Calculated properties

According to r2SCAN with HSE06 band edges, Si on As's site in LiAsF6 [R-3] (remark: further charges may be stable) has a luminescence band width at room temperature for capture of an electron by the defect with charge 0 of 1.08 eV.

At the DFT (r2SCAN) level, the (10-11) surface of Mg2Ni3Ga [R-3m] (ending in half a plane of Mg over Ni2Ga) shows a vacuum work function of 3.7 eV.

According to hybrid DFT (HSE06), a Sr-site vacancy (V$_\text{Sr}$) in ordered Sr$_{0.5}$Ca$_{0.5}$O [I4$_1$/amd, No. 141] (remark: further charges may be stable) has a (1+/1−) charge transition level above the VBM of 0.53 eV, a (1+/1−) charge transition level below the CBM of 4.49 eV, a (1−/2−) charge transition level above the VBM of 0.99 eV and a (1−/2−) charge transition level below the CBM of 4.02 eV.

At the r2SCAN with HSE06 band edges level, a Pb-site vacancy (V$_\text{Pb}$) in PbTi$_2$O$_6$ [C2/m, No. 12] (remark: further charges may be stable) shows a N$_{unpaired}$ (q = +4) of 0.00, a N$_{unpaired}$ (q = +3) of 1, a N$_{unpaired}$ (q = 0) of 2 and a N$_{unpaired}$ (q = -4) of 0.00.

According to r2SCAN with HSE06 band edges, N on S's site in AgMg2GaS4 [I-42m] (remark: further charges may be stable) has a N$_{unpaired}$ (q = 0) of 1 and a N$_{unpaired}$ (q = -1) of 0.00.

At the r2SCAN with HSE06 band edges level, Cr replacing Mg (Cr$_\text{Mg}$) in Mg$_4$TiN$_4$ [P$\bar{1}$, No. 2] (most favourable growth environment for this defect, position 2i, (x, y, z) = (0.25, 0.74, 0.5)) shows a ΔE$_f$(q = +4) with the Fermi energy at the VBM of -2.50 eV, a ΔE$_f$(q = +3) with the Fermi energy at the VBM of -2.56 eV, a ΔE$_f$(q = +2) with the Fermi energy at the VBM of -2.35 eV, a ΔE$_f$(q = +1) with the Fermi energy at the VBM of -0.97 eV, a ΔE$_f$(q = 0) with the Fermi energy at the VBM of 1.35 eV and a ΔE$_f$(q = -1) with the Fermi energy at the VBM of 4.34 eV.

At the r2SCAN with HSE06 band edges level, interstitial Lu (Lu$_\text{i}$) in zircon-type LuVO$_4$ (remark: further charges may be stable) shows a zero-phonon line (ZPL) for hole capture at q = +2 of 2.66 eV, a Franck–Condon shift for hole capture at charge +2 of 1.07 eV, a ⟨ħω⟩ (h⁺ capture, initial q = +2) of 72 meV, a Huang–Rhys factor (lower bound) for hole capture in the +2 charge state of 14.8, a classical hole capture barrier (q = +2) of 0.60 eV and a vertical emission energy for radiative hole capture by the +2 state of 1.60 eV.

At the DFT (r2SCAN) level, the (100) surface of Fe3AlSi2 [P4/mmm] (ending in AlSi2 over 3 Fe) shows a vacuum work function of 4.2 eV.

At the r2SCAN with HSE06 band edges level, Ta replacing Si (Ta$_\text{Si}$) in 4H-SiC (at (0, 0, 0) on Wyckoff site 2a, growth optimized to form this defect) (remark: further charges may be stable) shows an E$_{form}$ (E$_F$ at midgap) of 3.09 eV.

At the DFT (r2SCAN) level, a (001) slab of NaH$_3$Se$_2$O$_6$ [P2$_1$/c, No. 14] (O termination above HSe) shows an outward relaxation of surface O atoms relative to the slab center of -0.62 Å.

According to r2SCAN+rVV10, a (101) slab of La$_2$Te [I4/mmm, No. 139] (a half layer of La termination above La and La and, on the other side, a half layer of La termination above Te) has an average surface energy of the two slab faces of 0.97 J m-2 and a mean tensile surface stress τ (in-plane average) of 1.1 N/m.

According to DD-RSH-CAM, I on S's site in Ac3Si2S8I [C2/c] (site 8f at 0.07 0.15 0.54) has a (1+/1−) charge transition level above the VBM of 2.94 eV and a (1+/1−) charge transition level below the CBM of 1.67 eV.